rhombohedral MgZn3Sb3 (R-3, #148)
functional: DFT (r2SCAN)
Zn 3d PDOS per atom integrated over occupied states: 10
occupied Zn 3d band center relative to the Fermi level: -7.32 eV
Sb 5s PDOS per atom integrated over occupied states: 1.8
occupied Sb 5s band center relative to the Fermi level: -9.13 eV
Sb 5p PDOS per atom integrated over occupied states: 4.4
occupied Sb 5p band center relative to the Fermi level: -2.41 eV